With r²SCAN+rVV10, we obtain for C7H8N2O4 in P-1 an n-type DOS effective mass of 2.7 m₀, a CB effective density of states at 300 K of 1.1e+20 cm^-3, an E<sub>CB2</sub> − E<sub>CB1</sub> of 0.41 eV, a m<sub>h</sub> of 4.6 m₀, a valence-band density-of-states effective mass of 5.3 m₀ and a valence-band effective DOS at 300 K of 3e+20 cm^-3.

Calculations on TiInMgCl<sub>6</sub> in Cc with r²SCAN+U+rVV10 yield an n-type DOS effective mass of 4.0 m₀, a CB effective density of states at 300 K of 2e+20 cm^-3, an energy distance to the next-lowest conduction band with the same spin orientation of 0.00 eV, an energy of the opposite-spin conduction band minimum above the CBM of 0.62 eV, a m<sub>h</sub> of 8.5 m₀ and a valence-band density-of-states effective mass of 5.3 m₀.

Calculations on GaAgGeSe<sub>4</sub> in I-4 with r²SCAN+rVV10 yield an n-type DOS effective mass of 0.23 m₀, a CB effective density of states at 300 K of 2.8e+18 cm^-3, an E<sub>CB2</sub> − E<sub>CB1</sub> of 1.18 eV, a m<sub>h</sub> of 1.5 m₀, a valence-band density-of-states effective mass of 6.3 m₀ and a valence-band effective DOS at 300 K of 4e+20 cm^-3.

With r²SCAN+U, we obtain for Sn5W8O22 in P63/m an n-type DOS effective mass of 5.7 m₀, a CB effective density of states at 300 K of 3.4e+20 cm^-3, an E<sub>CB2</sub> − E<sub>CB1</sub> of 0.00 eV, a m<sub>h</sub> of 1.5 m₀, a valence-band density-of-states effective mass of 3.3 m₀ and a valence-band effective DOS at 300 K of 1.5e+20 cm^-3.

With r²SCAN+rVV10, we obtain for Sr<sub>3</sub>Se<sub>2</sub>I<sub>2</sub> in C2/m an n-type DOS effective mass of 0.66 m₀, a CB effective density of states at 300 K of 1.3e+19 cm^-3, an E<sub>CB2</sub> − E<sub>CB1</sub> of 1.26 eV, a m<sub>h</sub> of 1.5 m₀, a valence-band density-of-states effective mass of 1.7 m₀ and a valence-band effective DOS at 300 K of 5.5e+19 cm^-3.

Calculations on Zn<sub>2</sub>Na<sub>2</sub>TeO<sub>6</sub> in C2/m with r²SCAN yield an n-type DOS effective mass of 0.41 m₀, a CB effective density of states at 300 K of 6.5e+18 cm^-3, an E<sub>CB2</sub> − E<sub>CB1</sub> of 3.62 eV, a m<sub>h</sub> of 3.6 m₀, a valence-band density-of-states effective mass of 6.5 m₀ and a valence-band effective DOS at 300 K of 4.2e+20 cm^-3.

With r²SCAN+rVV10, we obtain for CdCaCs<sub>2</sub>Br<sub>6</sub> in P-3m1 an n-type DOS effective mass of 0.50 m₀, a CB effective density of states at 300 K of 9e+18 cm^-3, an E<sub>CB2</sub> − E<sub>CB1</sub> of 1.61 eV, a m<sub>h</sub> of 2.3 m₀, a valence-band density-of-states effective mass of 11 m₀ and a valence-band effective DOS at 300 K of 9.1e+20 cm^-3.

With r²SCAN+rVV10, we obtain for Rb<sub>2</sub>ThS<sub>4</sub>H<sub>2</sub> in C2/m an n-type DOS effective mass of 1.7 m₀, a CB effective density of states at 300 K of 5.5e+19 cm^-3, an E<sub>CB2</sub> − E<sub>CB1</sub> of 0.80 eV, a m<sub>h</sub> of 2.0 m₀, a valence-band density-of-states effective mass of 3.8 m₀ and a valence-band effective DOS at 300 K of 1.8e+20 cm^-3.

With r²SCAN+rVV10, we obtain for LaAgK<sub>2</sub>Br<sub>6</sub> in P2<sub>1</sub>/c an n-type DOS effective mass of 25 m₀, a CB effective density of states at 300 K of 3.2e+21 cm^-3, an E<sub>CB2</sub> − E<sub>CB1</sub> of 0.00 eV, a m<sub>h</sub> of 2.9 m₀, a valence-band density-of-states effective mass of 7.8 m₀ and a valence-band effective DOS at 300 K of 5.4e+20 cm^-3.

With r²SCAN, we obtain for IrCaO<sub>4</sub> in Pc an n-type DOS effective mass of 2.0 m₀, a CB effective density of states at 300 K of 6.9e+19 cm^-3, an energy distance to the next-lowest conduction band with the same spin orientation of 0.39 eV, a m<sub>h</sub> of 6.3 m₀, a valence-band density-of-states effective mass of 7.3 m₀ and a valence-band effective DOS at 300 K of 5e+20 cm^-3.

With r²SCAN+rVV10, we obtain for PaNa<sub>2</sub>Cl<sub>6</sub> in P4<sub>2</sub>/mnm an n-type DOS effective mass of 21 m₀, a CB effective density of states at 300 K of 2.4e+21 cm^-3, an energy distance to the next-lowest conduction band with the same spin orientation of 0.00 eV, an energy of the opposite-spin conduction band minimum above the CBM of 0.32 eV, a valence-band density-of-states effective mass of 24 m₀ and a valence-band effective DOS at 300 K of 3e+21 cm^-3.

Calculations on Cd<sub>2</sub>TeSe in P-4m2 with r²SCAN+rVV10 yield an n-type DOS effective mass of 0.092 m₀, a CB effective density of states at 300 K of 7.1e+17 cm^-3, an E<sub>CB2</sub> − E<sub>CB1</sub> of 2.16 eV, a m<sub>h</sub> of 0.59 m₀, a valence-band density-of-states effective mass of 1.3 m₀ and a valence-band effective DOS at 300 K of 3.9e+19 cm^-3.